Calculated properties

HSE06 gives Na$_{6}$CoF$_{8}$ (Fm$\bar{3}$m) a heat of formation of -2.77 eV/atom.
r2SCAN gives Ga3AlP4 (P-43m) a calculated min. direct gap of 1.94 eV.
r2SCAN+rVV10 predicts that the (01$\bar{1}$2) face of NiB$_{4}$ (R$\bar{3}$m) (spin-restricted) has a surface energy σ of 2.34 J/m2.
r2SCAN predicts that the (001) face of orthorhombic Ag$_{3}$Sn has an adsorption energy E$_{ads}$ of H at the r2SCAN level of 0.17 eV, an adsorption energy E$_{ads}$ of Cl at the r2SCAN level of -0.75 eV and an E$_{ads}$(H) − E$_{ads}$(Cl) (r2SCAN) of 0.92 eV.